Relaxed structures from a DFT study of SiH3SiH2 adsorbed on Si-terminated CoSi2(111) precovered with 2.7 (Cp) per nm²

They can include metastable forms and reference structures, such as a clean host or a free molecule. Learned potentials proposed many of the starting structures, and made any amorphous part.

A slab (C20Co48H25Si98), relaxed in rev-vdW-DF2 with the first 72 atoms held:
191
Lattice="13.1029 0 0 -6.5515 11.3475 0 0 0 27.5" pbc="T T F"
Si 4.368 0 6
Si 10.919 0 6
Si 1.092 1.891 6
Si 7.643 1.891 6
Si -2.184 3.783 6
Si 4.368 3.783 6
Si 1.092 5.674 6
Si 7.643 5.674 6
Si -2.184 7.565 6
Si 4.368 7.565 6
Si -5.46 9.456 6
Si 1.092 9.456 6
Co 2.184 0 6.772
Co 8.735 0 6.772
Co -1.092 1.891 6.772
Co 5.46 1.891 6.772
Co 2.184 3.783 6.772
Co 8.735 3.783 6.772
Co -1.092 5.674 6.772
Co 5.459 5.674 6.772
Co -4.368 7.565 6.772
Co 2.184 7.565 6.772
Co -1.092 9.456 6.772
Co 5.459 9.456 6.772
Si 0 0 7.544
Si 6.551 0 7.544
Si 3.276 1.891 7.544
Si 9.827 1.891 7.544
Si 0 3.783 7.544
Si 6.551 3.783 7.544
Si -3.276 5.674 7.544
Si 3.276 5.674 7.544
Si 0 7.565 7.544
Si 6.551 7.565 7.544
Si -3.276 9.456 7.544
Si 3.276 9.456 7.544
Si 2.184 0 9.088
Si 8.735 0 9.088
Si -1.092 1.891 9.088
Si 5.46 1.891 9.088
Si 2.184 3.783 9.088
Si 8.735 3.783 9.088
Si -1.092 5.674 9.088
Si 5.459 5.674 9.088
Si -4.368 7.565 9.088
Si 2.184 7.565 9.088
Si -1.092 9.456 9.088
Si 5.459 9.456 9.088
Co 0 0 9.861
Co 6.551 0 9.861
Co 3.276 1.891 9.861
Co 9.827 1.891 9.861
Co 0 3.783 9.861
Co 6.551 3.783 9.861
Co -3.276 5.674 9.861
Co 3.276 5.674 9.861
Co 0 7.565 9.861
Co 6.551 7.565 9.861
Co -3.276 9.456 9.861
Co 3.276 9.456 9.861
Si 4.368 0 10.633
Si 10.919 0 10.633
Si 1.092 1.891 10.633
Si 7.643 1.891 10.633
Si -2.184 3.783 10.633
Si 4.368 3.783 10.633
Si 1.092 5.674 10.633
Si 7.643 5.674 10.633
Si -2.184 7.565 10.633
Si 4.368 7.565 10.633
Si -5.46 9.456 10.633
Si 1.092 9.456 10.633
Si 0.014 0.011 12.171
Si 3.272 1.884 12.171
Si 9.827 1.906 12.169
Si 0.014 3.805 12.179
Si 6.554 3.771 12.173
Si 3.27 5.678 12.179
Si 9.82 5.679 12.18
Si 0.008 7.567 12.177
Si 6.528 7.569 12.178
Si -3.282 9.467 12.172
Si 3.275 9.463 12.176
Si 0.017 11.342 12.18
Co 10.924 0.007 12.919
Co -2.183 3.8 12.95
Co 4.359 3.778 12.921
Co 7.637 5.669 12.941
Co -2.18 7.573 12.912
Co 4.374 -0.001 12.952
Co 1.095 1.905 12.978
Co 7.653 1.897 12.987
Co 1.106 5.707 12.985
Co 4.334 7.572 12.962
Co 1.112 9.434 12.965
Co 7.639 9.459 12.96
Si 2.19 0.004 13.684
Si 8.747 0.003 13.685
Si -1.095 1.901 13.65
Si 5.456 1.893 13.667
Si 2.19 3.793 13.719
Si 8.743 3.792 13.728
Si -1.09 5.688 13.696
Si 5.451 5.669 13.665
Si 8.731 7.566 13.658
Si -1.085 9.466 13.697
Si 5.458 9.467 13.699
Si 2.188 7.577 13.82
Si 10.956 0.034 15.223
Si 4.368 3.751 15.237
Si -2.206 7.613 15.191
Si 1.152 1.965 15.332
Si 7.714 1.963 15.341
Si -2.181 3.811 15.276
Si 7.635 5.647 15.264
Si 1.107 5.689 15.292
Si 4.367 7.586 15.258
Si 1.098 9.469 15.269
Si 7.586 9.487 15.307
Si -2.148 11.313 15.302
Co 2.196 0.018 15.947
Co -1.075 1.922 15.904
Co 5.494 1.893 15.929
Co 5.447 5.672 15.935
Co 8.717 7.569 15.925
Co -1.077 5.733 15.987
Co -1.066 9.424 16.011
Co 5.403 9.475 16.013
Co 2.212 11.345 15.957
Co 2.228 3.865 16.065
Co 8.793 3.857 16.103
Co 2.201 7.589 16.313
Si 3.35 5.684 16.636
Si -3.234 5.767 16.603
Si 0.03 0.071 16.742
Si 9.878 1.854 16.743
Si -0.042 3.803 16.738
Si 6.509 3.8 16.748
Si 6.576 7.539 16.694
Si -0.036 7.581 16.674
Si -3.336 9.458 16.721
Si 3.291 9.538 16.677
Si 6.589 0.061 16.752
Si 3.34 1.855 16.754
C 2.294 4.027 18.139
C -0.929 9.067 18.098
C 5.041 9.504 18.097
C 8.921 3.99 18.176
C 5.934 8.28 18.41
C 9.552 2.642 18.545
C 3.004 2.725 18.518
C 0.81 3.858 18.521
C 7.439 3.894 18.532
C -2.424 9.129 18.46
C -0.341 10.456 18.458
C 5.872 10.742 18.484
Si 2.122 7.498 18.638
H 9.418 4.83 18.7
H 2.734 4.87 18.706
H 5.383 7.429 18.836
H -0.452 8.312 18.757
H 4.145 9.465 18.757
H 11.836 0.215 18.924
H -2.841 8.19 18.852
H 0.652 10.386 18.931
H 3.989 2.86 18.993
H 0.374 4.728 19.037
H 7.013 4.786 19.02
H 10.524 2.705 19.059
H 0.915 6.734 19.151
C 8.48 1.921 19.268
C 1.995 1.99 19.309
C 0.785 2.594 19.29
C 7.319 2.621 19.268
H 1.896 8.843 19.305
C 6.998 8.831 19.276
C 6.945 10.181 19.336
C -2.518 10.312 19.335
C -1.392 11.058 19.311
H 8.615 0.926 19.697
H 6.381 2.289 19.71
H 5.281 0.657 19.836
H 2.224 1.052 19.805
H -0.117 2.204 19.766
H 7.751 8.206 19.76
H 4.627 5.633 19.873
H -3.423 10.561 19.885
H -5.47 10.806 19.898
Si 3.603 6.642 20.315
H 4.334 7.741 21.025
H 2.73 5.953 21.319

A slab (C20Co48H25Si98), relaxed in rev-vdW-DF2 with the first 72 atoms held:
191
Lattice="13.1029 0 0 -6.5515 11.3475 0 0 0 27.5" pbc="T T F"
Si 4.368 0 6
Si 10.919 0 6
Si 1.092 1.891 6
Si 7.643 1.891 6
Si -2.184 3.783 6
Si 4.368 3.783 6
Si 1.092 5.674 6
Si 7.643 5.674 6
Si -2.184 7.565 6
Si 4.368 7.565 6
Si -5.46 9.456 6
Si 1.092 9.456 6
Co 2.184 0 6.772
Co 8.735 0 6.772
Co -1.092 1.891 6.772
Co 5.46 1.891 6.772
Co 2.184 3.783 6.772
Co 8.735 3.783 6.772
Co -1.092 5.674 6.772
Co 5.459 5.674 6.772
Co -4.368 7.565 6.772
Co 2.184 7.565 6.772
Co -1.092 9.456 6.772
Co 5.459 9.456 6.772
Si 0 0 7.544
Si 6.551 0 7.544
Si 3.276 1.891 7.544
Si 9.827 1.891 7.544
Si 0 3.783 7.544
Si 6.551 3.783 7.544
Si -3.276 5.674 7.544
Si 3.276 5.674 7.544
Si 0 7.565 7.544
Si 6.551 7.565 7.544
Si -3.276 9.456 7.544
Si 3.276 9.456 7.544
Si 2.184 0 9.088
Si 8.735 0 9.088
Si -1.092 1.891 9.088
Si 5.46 1.891 9.088
Si 2.184 3.783 9.088
Si 8.735 3.783 9.088
Si -1.092 5.674 9.088
Si 5.459 5.674 9.088
Si -4.368 7.565 9.088
Si 2.184 7.565 9.088
Si -1.092 9.456 9.088
Si 5.459 9.456 9.088
Co 0 0 9.861
Co 6.551 0 9.861
Co 3.276 1.891 9.861
Co 9.827 1.891 9.861
Co 0 3.783 9.861
Co 6.551 3.783 9.861
Co -3.276 5.674 9.861
Co 3.276 5.674 9.861
Co 0 7.565 9.861
Co 6.551 7.565 9.861
Co -3.276 9.456 9.861
Co 3.276 9.456 9.861
Si 4.368 0 10.633
Si 10.919 0 10.633
Si 1.092 1.891 10.633
Si 7.643 1.891 10.633
Si -2.184 3.783 10.633
Si 4.368 3.783 10.633
Si 1.092 5.674 10.633
Si 7.643 5.674 10.633
Si -2.184 7.565 10.633
Si 4.368 7.565 10.633
Si -5.46 9.456 10.633
Si 1.092 9.456 10.633
Si 3.203 9.46 12.141
Si 0.019 0.031 12.155
Si 3.277 1.849 12.191
Si 9.819 1.919 12.175
Si 0.022 3.796 12.175
Si 6.573 3.778 12.167
Si 3.259 5.634 12.165
Si -3.287 5.696 12.194
Si 6.559 7.531 12.152
Si -0.001 7.578 12.19
Si -3.312 9.451 12.179
Si 0.004 11.331 12.178
Co 10.896 0.027 12.9
Co 4.375 3.745 12.908
Co -2.176 3.805 12.929
Co 4.31 7.529 12.884
Co -2.195 7.59 12.95
Co 1.094 1.892 13.004
Co 7.659 1.889 12.969
Co 1.111 5.694 12.982
Co 7.635 5.683 13.02
Co 1.089 9.457 13.005
Co 7.601 9.451 13.031
Co -2.177 11.298 12.987
Si 5.375 9.437 13.322
Si -1.103 1.91 13.645
Si 5.467 1.867 13.624
Si 5.425 5.663 13.614
Si 2.21 3.787 13.69
Si 8.757 3.783 13.687
Si -1.083 5.696 13.661
Si -4.349 7.571 13.742
Si -4.351 11.346 13.706
Si 2.188 11.344 13.726
Si 2.19 7.583 13.786
Si -1.072 9.434 13.787
Si 10.956 0.053 15.209
Si 4.468 3.776 15.215
Si 4.406 7.589 15.19
Si 7.735 1.871 15.307
Si -2.112 3.813 15.259
Si 1.178 5.701 15.305
Si -2.162 7.58 15.271
Si 1.117 9.462 15.332
Si -2.101 11.266 15.337
Si 1.148 1.937 15.357
Si 7.73 5.676 15.376
Si -5.285 9.466 15.372
Co 5.623 9.5 15.432
Co -1.041 1.925 15.919
Co 5.541 1.87 15.873
Co -1.024 5.689 15.932
Co 5.524 5.701 15.869
Co 2.235 0.048 15.988
Co 2.292 3.827 15.973
Co 8.823 3.769 15.961
Co 2.28 11.29 16.033
Co -4.301 7.57 16.064
Co 2.324 7.635 16.189
Co -1.017 9.351 16.207
Si 3.385 1.917 16.563
Si 9.899 1.873 16.634
Si 3.407 5.665 16.597
Si 6.505 7.675 16.643
Si 6.609 3.789 16.697
Si -3.187 5.668 16.658
Si 0.084 7.468 16.684
Si 3.634 9.503 16.717
Si 6.531 11.312 16.653
Si 6.632 0.043 16.759
Si 0.081 3.799 16.764
Si -3.272 9.503 16.823
C 4.799 9.52 18.282
C -1.176 9.587 18.285
Si 1.943 7.686 18.406
C 5.737 8.277 18.388
C 5.788 10.717 18.413
H 0.382 7.18 18.469
C -2.664 9.768 18.645
C -0.481 10.918 18.599
C 6.531 3.763 18.673
C 0.153 3.927 18.726
H 11.88 0.272 18.842
H 5.461 3.545 18.84
H 0.431 4.991 18.832
H 5.214 7.405 18.809
H -0.736 8.747 18.832
H 7.482 1.703 18.976
H -2.09 4.106 19.084
H 6.49 5.991 19.095
H 1.69 9.014 19.078
C 5.004 0.424 19.167
C 7.51 2.769 19.183
H 2.175 2.978 19.179
C 7.006 5.049 19.23
C 6.874 8.785 19.201
H 4.179 9.531 19.204
C 6.899 10.136 19.21
H 0.432 10.831 19.212
C -2.747 11.149 19.177
C -1.162 3.594 19.332
H -3.091 8.987 19.295
C 1.103 2.986 19.371
H 2.884 0.267 19.53
H 5.175 1.437 19.53
H 3.53 5.158 19.718
H 7.624 8.134 19.657
H -5.44 10.743 19.689
C 8.471 3.424 19.895
C 8.164 4.839 19.921
C 0.411 2.184 20.227
C -0.993 2.553 20.196
Si 2.795 6.371 20.186
H 9.335 2.962 20.367
H 8.76 5.601 20.424
H 11.331 2.062 20.78
H 0.831 1.399 20.856
H 3.755 7.249 20.93
H 1.699 5.96 21.114

A slab (C20Co48H25Si98), relaxed in rev-vdW-DF2 with the first 72 atoms held:
191
Lattice="13.1029 0 0 -6.5515 11.3475 0 0 0 27.5" pbc="T T F"
Si 4.368 0 6
Si 10.919 0 6
Si 1.092 1.891 6
Si 7.643 1.891 6
Si -2.184 3.783 6
Si 4.368 3.783 6
Si 1.092 5.674 6
Si 7.643 5.674 6
Si -2.184 7.565 6
Si 4.368 7.565 6
Si -5.46 9.456 6
Si 1.092 9.456 6
Co 2.184 0 6.772
Co 8.735 0 6.772
Co -1.092 1.891 6.772
Co 5.46 1.891 6.772
Co 2.184 3.783 6.772
Co 8.735 3.783 6.772
Co -1.092 5.674 6.772
Co 5.459 5.674 6.772
Co -4.368 7.565 6.772
Co 2.184 7.565 6.772
Co -1.092 9.456 6.772
Co 5.459 9.456 6.772
Si 0 0 7.544
Si 6.551 0 7.544
Si 3.276 1.891 7.544
Si 9.827 1.891 7.544
Si 0 3.783 7.544
Si 6.551 3.783 7.544
Si -3.276 5.674 7.544
Si 3.276 5.674 7.544
Si 0 7.565 7.544
Si 6.551 7.565 7.544
Si -3.276 9.456 7.544
Si 3.276 9.456 7.544
Si 2.184 0 9.088
Si 8.735 0 9.088
Si -1.092 1.891 9.088
Si 5.46 1.891 9.088
Si 2.184 3.783 9.088
Si 8.735 3.783 9.088
Si -1.092 5.674 9.088
Si 5.459 5.674 9.088
Si -4.368 7.565 9.088
Si 2.184 7.565 9.088
Si -1.092 9.456 9.088
Si 5.459 9.456 9.088
Co 0 0 9.861
Co 6.551 0 9.861
Co 3.276 1.891 9.861
Co 9.827 1.891 9.861
Co 0 3.783 9.861
Co 6.551 3.783 9.861
Co -3.276 5.674 9.861
Co 3.276 5.674 9.861
Co 0 7.565 9.861
Co 6.551 7.565 9.861
Co -3.276 9.456 9.861
Co 3.276 9.456 9.861
Si 4.368 0 10.633
Si 10.919 0 10.633
Si 1.092 1.891 10.633
Si 7.643 1.891 10.633
Si -2.184 3.783 10.633
Si 4.368 3.783 10.633
Si 1.092 5.674 10.633
Si 7.643 5.674 10.633
Si -2.184 7.565 10.633
Si 4.368 7.565 10.633
Si -5.46 9.456 10.633
Si 1.092 9.456 10.633
Si 0.014 0.006 12.167
Si 6.576 0.006 12.181
Si 3.269 1.883 12.169
Si 9.832 1.905 12.17
Si -0.007 3.805 12.18
Si 6.551 3.772 12.181
Si 3.264 5.679 12.178
Si 9.823 5.677 12.179
Si 0.006 7.569 12.173
Si 6.537 7.553 12.182
Si -3.28 9.472 12.169
Si 3.28 9.452 12.171
Co 10.926 0.004 12.914
Co 4.358 3.781 12.907
Co -2.18 7.575 12.903
Co 4.377 0.005 12.95
Co 1.09 1.903 12.96
Co 7.669 1.921 13.006
Co 10.895 3.799 12.992
Co 7.653 5.644 12.962
Co 1.097 5.707 12.976
Co 4.34 7.561 12.967
Co 1.113 9.432 12.96
Co 7.64 9.455 12.954
Si -1.094 1.894 13.643
Si -4.368 7.567 13.647
Si 2.189 0.003 13.677
Si 5.458 1.895 13.665
Si 2.181 3.791 13.699
Si -1.096 5.691 13.691
Si 5.453 5.666 13.679
Si -1.085 9.467 13.682
Si 5.46 9.46 13.696
Si 2.2 11.345 13.661
Si 8.743 3.79 13.827
Si 2.187 7.57 13.812
Si 10.965 0.016 15.213
Si 4.352 3.74 15.198
Si -2.217 7.619 15.175
Si 1.141 1.956 15.311
Si 10.876 3.804 15.327
Si 7.642 5.645 15.276
Si 1.101 5.682 15.279
Si 4.365 7.573 15.264
Si 1.091 9.448 15.259
Si 7.575 9.496 15.3
Si -2.156 11.309 15.299
Si 7.715 1.929 15.35
Co 2.191 0.018 15.939
Co -1.083 1.92 15.894
Co 5.495 1.889 15.935
Co 8.694 7.58 15.913
Co 2.209 11.325 15.925
Co 2.228 3.847 16.029
Co -1.088 5.727 15.974
Co 5.44 5.654 15.967
Co -1.074 9.415 15.992
Co 5.397 9.466 16.017
Co 8.753 3.83 16.336
Co 2.193 7.569 16.313
Si 6.473 3.79 16.628
Si 3.327 5.657 16.648
Si -3.225 5.835 16.583
Si 6.586 0.034 16.72
Si 0.027 0.072 16.736
Si 3.33 1.847 16.746
Si 9.906 1.79 16.742
Si -0.037 3.798 16.711
Si 6.563 7.532 16.697
Si -0.048 7.574 16.662
Si -3.345 9.461 16.72
Si 3.281 9.519 16.659
C 2.334 4.048 18.105
C -0.94 9.06 18.082
C 5.064 9.499 18.1
C 9.468 3.626 18.317
C 5.949 8.275 18.421
C -0.314 10.435 18.429
C 3.025 2.733 18.498
C 0.84 3.895 18.478
C 8.06 3.875 18.518
H 10.24 4.372 18.53
C -2.431 9.161 18.458
C 5.9 10.734 18.483
Si 2.125 7.5 18.64
C 9.732 2.192 18.673
H 2.775 4.872 18.703
H 7.679 4.878 18.733
H -0.475 8.297 18.744
H 4.157 9.47 18.745
H 11.874 0.201 18.943
H 5.4 7.429 18.858
H -2.859 8.238 18.877
H 0.682 10.333 18.885
H 4.015 2.862 18.965
H 0.413 4.78 18.977
C 7.5 2.669 19.133
C 8.46 1.706 19.225
H 10.661 1.954 19.206
H 0.914 6.753 19.169
C 2.01 2.037 19.318
C 0.808 2.654 19.286
C 7.031 8.823 19.265
H 1.915 8.85 19.3
C 6.989 10.173 19.313
C -2.484 10.358 19.323
C -1.337 11.071 19.29
H 6.457 2.569 19.43
H 8.318 0.695 19.606
H 7.788 8.197 19.741
H 5.371 0.673 19.804
H 2.227 1.113 19.847
H -0.094 2.289 19.781
H 4.618 5.632 19.912
H -3.377 10.638 19.876
H -5.41 10.801 19.852
Si 3.6 6.657 20.331
H 4.335 7.764 21.023
H 2.716 5.994 21.344

A slab (C20Co48H25Si98), relaxed in rev-vdW-DF2 with the first 72 atoms held:
191
Lattice="13.1029 0 0 -6.5515 11.3475 0 0 0 27.5" pbc="T T F"
Si 4.368 0 6
Si 10.919 0 6
Si 1.092 1.891 6
Si 7.643 1.891 6
Si -2.184 3.783 6
Si 4.368 3.783 6
Si 1.092 5.674 6
Si 7.643 5.674 6
Si -2.184 7.565 6
Si 4.368 7.565 6
Si -5.46 9.456 6
Si 1.092 9.456 6
Co 2.184 0 6.772
Co 8.735 0 6.772
Co -1.092 1.891 6.772
Co 5.46 1.891 6.772
Co 2.184 3.783 6.772
Co 8.735 3.783 6.772
Co -1.092 5.674 6.772
Co 5.459 5.674 6.772
Co -4.368 7.565 6.772
Co 2.184 7.565 6.772
Co -1.092 9.456 6.772
Co 5.459 9.456 6.772
Si 0 0 7.544
Si 6.551 0 7.544
Si 3.276 1.891 7.544
Si 9.827 1.891 7.544
Si 0 3.783 7.544
Si 6.551 3.783 7.544
Si -3.276 5.674 7.544
Si 3.276 5.674 7.544
Si 0 7.565 7.544
Si 6.551 7.565 7.544
Si -3.276 9.456 7.544
Si 3.276 9.456 7.544
Si 2.184 0 9.088
Si 8.735 0 9.088
Si -1.092 1.891 9.088
Si 5.46 1.891 9.088
Si 2.184 3.783 9.088
Si 8.735 3.783 9.088
Si -1.092 5.674 9.088
Si 5.459 5.674 9.088
Si -4.368 7.565 9.088
Si 2.184 7.565 9.088
Si -1.092 9.456 9.088
Si 5.459 9.456 9.088
Co 0 0 9.861
Co 6.551 0 9.861
Co 3.276 1.891 9.861
Co 9.827 1.891 9.861
Co 0 3.783 9.861
Co 6.551 3.783 9.861
Co -3.276 5.674 9.861
Co 3.276 5.674 9.861
Co 0 7.565 9.861
Co 6.551 7.565 9.861
Co -3.276 9.456 9.861
Co 3.276 9.456 9.861
Si 4.368 0 10.633
Si 10.919 0 10.633
Si 1.092 1.891 10.633
Si 7.643 1.891 10.633
Si -2.184 3.783 10.633
Si 4.368 3.783 10.633
Si 1.092 5.674 10.633
Si 7.643 5.674 10.633
Si -2.184 7.565 10.633
Si 4.368 7.565 10.633
Si -5.46 9.456 10.633
Si 1.092 9.456 10.633
Si 0.027 0.021 12.167
Si 3.269 1.872 12.177
Si 9.816 1.909 12.17
Si -0.001 3.804 12.18
Si 6.538 3.774 12.177
Si 3.263 5.668 12.163
Si 9.814 5.685 12.181
Si 6.553 7.543 12.175
Si 0.031 7.556 12.185
Si -3.264 9.458 12.165
Si 3.268 9.46 12.158
Si 0.029 11.346 12.18
Co 10.916 0.011 12.888
Co 4.327 3.77 12.935
Co -2.17 7.571 12.906
Co 4.33 7.564 12.922
Co -5.446 9.455 12.934
Co -2.167 11.335 12.939
Co 1.101 1.921 13.01
Co 7.662 1.912 12.998
Co 10.89 3.8 12.961
Co 7.646 5.643 13.015
Co 1.125 5.673 13.018
Co 1.121 9.443 12.977
Si 5.456 1.886 13.647
Si 11.996 1.898 13.621
Si 5.43 5.67 13.622
Si 5.465 9.459 13.578
Si 8.751 0.003 13.698
Si -1.092 5.687 13.679
Si -4.356 7.567 13.669
Si -1.073 9.451 13.698
Si -4.353 11.341 13.678
Si 2.186 3.787 13.811
Si 8.736 3.776 13.826
Si 2.192 7.571 13.806
Si 4.345 3.755 15.232
Si -2.191 7.603 15.195
Si 4.365 7.587 15.209
Si 4.418 11.344 15.157
Si 7.687 1.916 15.33
Si 10.889 3.814 15.265
Si 1.135 5.645 15.327
Si -5.408 9.46 15.274
Si 1.112 9.464 15.288
Si -2.126 11.268 15.267
Si 1.147 1.941 15.351
Si 7.688 5.599 15.364
Co 5.505 9.454 15.781
Co -1.059 1.931 15.875
Co 5.477 1.889 15.91
Co 5.471 5.659 15.872
Co -4.354 7.54 15.948
Co 2.218 0.013 15.953
Co -1.075 5.704 15.964
Co -1.049 9.391 16.046
Co 2.236 11.315 15.989
Co 8.785 3.743 16.345
Co 2.234 3.818 16.339
Co 2.218 7.595 16.28
Si 3.359 1.825 16.633
Si 9.949 1.766 16.57
Si -3.204 5.742 16.642
Si 3.411 5.745 16.594
Si -0.007 7.533 16.604
Si 6.551 7.566 16.637
Si 6.58 0.043 16.721
Si 13.093 0.011 16.651
Si -0.099 3.813 16.739
Si 6.453 3.78 16.733
Si 3.418 9.512 16.73
Si -3.326 9.446 16.757
C -0.983 9.281 18.135
C 4.798 9.504 18.179
C 8.194 3.227 18.329
C 1.694 4.219 18.295
C 5.775 8.286 18.326
C 5.732 10.73 18.38
H 8.389 2.165 18.502
C 2.588 3.083 18.465
C 9.177 4.261 18.531
C -2.469 9.332 18.535
C -0.376 10.657 18.501
H 1.996 5.22 18.598
Si 2.023 7.635 18.595
C 0.307 3.784 18.672
C 6.852 3.796 18.678
H 10.227 4.033 18.733
H 5.256 7.392 18.704
H -0.484 8.489 18.717
H 11.74 0.259 18.761
H 3.625 3.258 18.77
H -2.845 8.415 19.015
H 0.589 10.585 19.03
C 1.776 2.025 19.078
C 8.478 5.397 19.136
H 0.757 6.954 19.106
H 4.167 9.475 19.094
C 0.483 2.43 19.205
H 6.135 3.16 19.211
H -0.328 4.5 19.207
C 7.145 5.131 19.215
C 6.822 8.827 19.221
H 1.863 9.009 19.206
H 2.174 1.051 19.335
C 6.787 10.18 19.263
C -2.57 10.565 19.344
C -1.446 11.313 19.291
H 8.966 6.324 19.437
H -0.333 1.831 19.606
H 6.381 5.807 19.593
H 7.565 8.204 19.722
H 5.235 0.934 19.781
H -5.618 10.802 19.82
H 4.169 5.46 19.875
H -3.466 10.821 19.907
Si 3.381 6.665 20.301
H 4.345 7.636 20.913
H 2.45 6.206 21.381

A slab (C20Co48H20Si96), relaxed in rev-vdW-DF2 with the first 72 atoms held:
184
Lattice="13.1029 0 0 -6.5515 11.3475 0 0 0 27.5" pbc="T T F"
Si 4.368 0 6
Si 10.919 0 6
Si 1.092 1.891 6
Si 7.643 1.891 6
Si -2.184 3.783 6
Si 4.368 3.783 6
Si 1.092 5.674 6
Si 7.643 5.674 6
Si -2.184 7.565 6
Si 4.368 7.565 6
Si -5.46 9.456 6
Si 1.092 9.456 6
Co 2.184 0 6.772
Co 8.735 0 6.772
Co -1.092 1.891 6.772
Co 5.46 1.891 6.772
Co 2.184 3.783 6.772
Co 8.735 3.783 6.772
Co -1.092 5.674 6.772
Co 5.459 5.674 6.772
Co -4.368 7.565 6.772
Co 2.184 7.565 6.772
Co -1.092 9.456 6.772
Co 5.459 9.456 6.772
Si 0 0 7.544
Si 6.551 0 7.544
Si 3.276 1.891 7.544
Si 9.827 1.891 7.544
Si 0 3.783 7.544
Si 6.551 3.783 7.544
Si -3.276 5.674 7.544
Si 3.276 5.674 7.544
Si 0 7.565 7.544
Si 6.551 7.565 7.544
Si -3.276 9.456 7.544
Si 3.276 9.456 7.544
Si 2.184 0 9.088
Si 8.735 0 9.088
Si -1.092 1.891 9.088
Si 5.46 1.891 9.088
Si 2.184 3.783 9.088
Si 8.735 3.783 9.088
Si -1.092 5.674 9.088
Si 5.459 5.674 9.088
Si -4.368 7.565 9.088
Si 2.184 7.565 9.088
Si -1.092 9.456 9.088
Si 5.459 9.456 9.088
Co 0 0 9.861
Co 6.551 0 9.861
Co 3.276 1.891 9.861
Co 9.827 1.891 9.861
Co 0 3.783 9.861
Co 6.551 3.783 9.861
Co -3.276 5.674 9.861
Co 3.276 5.674 9.861
Co 0 7.565 9.861
Co 6.551 7.565 9.861
Co -3.276 9.456 9.861
Co 3.276 9.456 9.861
Si 4.368 0 10.633
Si 10.919 0 10.633
Si 1.092 1.891 10.633
Si 7.643 1.891 10.633
Si -2.184 3.783 10.633
Si 4.368 3.783 10.633
Si 1.092 5.674 10.633
Si 7.643 5.674 10.633
Si -2.184 7.565 10.633
Si 4.368 7.565 10.633
Si -5.46 9.456 10.633
Si 1.092 9.456 10.633
Si 3.208 9.459 12.141
Si 0.023 0.03 12.156
Si 3.273 1.864 12.191
Si 9.822 1.915 12.178
Si 0.012 3.783 12.171
Si 6.569 3.778 12.169
Si 3.256 5.631 12.169
Si -3.285 5.691 12.193
Si 6.567 7.531 12.152
Si -0.005 7.571 12.188
Si -3.305 9.451 12.181
Si -0.002 11.337 12.175
Co 10.902 0.019 12.911
Co -2.177 3.804 12.939
Co 4.375 3.756 12.927
Co 4.315 7.523 12.882
Co 1.093 1.888 13.006
Co 7.657 1.888 12.972
Co 1.099 5.675 12.958
Co 7.637 5.682 13.015
Co -2.195 7.579 12.955
Co 1.087 9.459 12.99
Co 7.608 9.453 13.03
Co -2.187 11.317 12.968
Si 5.384 9.427 13.317
Si 5.465 1.87 13.635
Si 5.436 5.664 13.63
Si 2.202 0 13.717
Si -1.102 1.91 13.657
Si 2.204 3.787 13.693
Si 8.754 3.783 13.684
Si -1.083 5.694 13.682
Si -4.349 7.569 13.744
Si 2.182 7.573 13.727
Si -1.086 9.449 13.746
Si 2.19 11.346 13.72
Si 10.956 0.064 15.227
Si 4.458 3.789 15.249
Si 4.412 7.589 15.193
Si 7.728 1.885 15.31
Si -2.11 3.828 15.268
Si 1.165 5.688 15.27
Si -2.152 7.596 15.284
Si 1.118 9.482 15.314
Si -2.115 11.288 15.319
Si 1.15 1.934 15.359
Si 7.717 5.686 15.367
Si -5.288 9.474 15.374
Co 5.62 9.511 15.427
Co -1.037 1.941 15.935
Co 5.535 1.88 15.887
Co 5.518 5.703 15.891
Co 2.233 0.044 16.012
Co 2.286 3.826 15.976
Co 8.819 3.784 15.955
Co -1.023 5.71 15.967
Co 2.291 7.634 16.049
Co 2.28 11.311 16.029
Co -4.311 7.575 16.061
Co -1.028 9.4 16.127
Si 3.38 1.91 16.585
Si 9.898 1.895 16.631
Si 3.362 5.712 16.616
Si 0.117 7.523 16.64
Si 6.5 7.685 16.635
Si 6.628 0.044 16.735
Si 6.615 3.788 16.708
Si -3.2 5.681 16.663
Si 3.608 9.486 16.699
Si 6.524 11.317 16.662
Si 0.084 3.819 16.765
Si -3.258 9.494 16.819
C -1.017 9.437 18.225
C 4.771 9.502 18.274
C 5.714 8.266 18.39
C 5.755 10.704 18.409
C -2.501 9.574 18.622
C -0.344 10.772 18.571
C 6.537 3.743 18.687
C 0.217 4.018 18.726
H -0.537 8.588 18.741
H 11.844 0.258 18.839
H 0.5 5.084 18.787
H 5.191 7.391 18.8
H 7.502 1.685 18.95
H 5.472 3.511 18.857
H -2.026 4.171 19.087
H 6.493 5.967 19.132
H 0.606 10.69 19.124
C 5.146 0.217 19.233
C 7.531 2.75 19.166
H 2.248 3.09 19.172
C 7.017 5.026 19.246
H -2.911 8.739 19.212
C 6.856 8.78 19.192
H 4.132 9.503 19.181
C 6.876 10.132 19.197
C -1.093 3.663 19.325
C -2.589 10.912 19.252
C 1.175 3.076 19.354
H 5.307 1.219 19.634
H 7.616 8.135 19.637
H -5.457 10.748 19.655
H -3.51 11.332 19.656
C 8.507 3.403 19.86
C 8.193 4.816 19.906
C 0.489 2.241 20.184
C -0.918 2.596 20.158
H 9.386 2.941 20.305
H 8.798 5.576 20.402
H 11.409 2.083 20.726
H 0.916 1.446 20.794
